Calculated properties

We ran r2SCAN meta-GGA on tetragonal MoSi (molybdenum silicide) (P4/nmm, #129) and found that its elastic constant C33 is 433.4 GPa, its elastic constant C44 is 199.7 GPa, its Poisson's ratio (Hill average) is 0.223, its longitudinal speed of sound in a polycrystal is 7.757 km/s, its transverse speed of sound in a polycrystal is 4.632 km/s and its elastic Debye temperature is 633.9 K.